First-principles data

[r²SCAN] Gd2VZnAs2O2 (space group P-4m2): absorption cross section per unit volume of a small sphere in water from 400 to 700 nm = 5.1 μm²/μm³, absorption cross section per unit volume of a small sphere in water from 700 to 1350 nm = 7.4 μm²/μm³